First-principles data

[r2SCAN] NiCu2 in P-3m1: cell volume per atom = 11 Å³ per atom
[r2SCAN] LaSbTe in P4/nmm: cell volume per atom = 32 Å³ per atom
[r2SCAN] Co₄Al₃Ge in Pmmm: cell volume per atom = 12 Å³ per atom
[r2SCAN+rVV10] In27AsP26 in F-43m: cell volume per atom = 26 Å³ per atom